Calculated properties

1. ordered Hf₀.₅Zr₀.₅Se₂ (space group C2/m): PBE+D3(BJ) volume 24.2 A^3/atom